First-principles data

Crystal & Case & Method & Remark & Quadrupole coupling C_Q of ¹¹⁵In [MHz] \\
\hline
low-density amorphous structure of InGaZnO$_4$ at 5.53 grams per cubic centimetre & In atom (bonded to 5 O; to 6 O without the defect; 2.22 Å from the defect) at an O vacancy (charge +2; the missing O was bonded to 2 In and 1 Zn; nearest metals In at 2.2 Å, In at 2.4 Å, Zn at 2.6 Å, Zn at 3.7 Å and Zn at 3.7 Å) & HSE06 on r2SCAN geometries & such values missed their lab check, which had only other elements; a learned potential made the glass & -286 \\
indium gallium oxide (amorphous, 2 In per 1 Ga) & In atom (bonded to 5 O at 2.08 to 2.24 Å), non-defective cell, melt-quench realization 1 & LAK on r2SCAN geometries & such values missed their lab check, which had only other elements; a learned potential made the glass & 193 \\
a-InGaZnO (In:Ga:Zn = 3:1:2) & In atom (bonded to 5 O and 1 H; to 5 O without the defect; 1.90 Å from the defect) at an O vacancy holding two H (charge 0; as two H on metals; the missing O was bonded to 1 In, 1 Ga and 2 Zn; nearest metals Zn at 1.9 Å, Ga at 1.9 Å, Zn at 2.2 Å, In at 2.8 Å and Ga at 3.4 Å) & HSE06 on r2SCAN geometries & such values missed their lab check, which had only other elements; a learned potential made the glass; the sign means little, as η is near 1 & 188 \\
a-InGaZnO (In:Ga:Zn = 5:1:6) & In atom (bonded to 6 O; to 5 O without the defect; 2.23 Å from the defect) at an O vacancy (charge +2; the missing O was bonded to 2 In and 2 Zn; nearest metals Zn at 1.9 Å, In at 2.2 Å, In at 2.3 Å, Zn at 2.6 Å and Ga at 3.2 Å) & HSE06 on r2SCAN geometries & such values missed their lab check, which had only other elements; a learned potential made the glass & 333 \\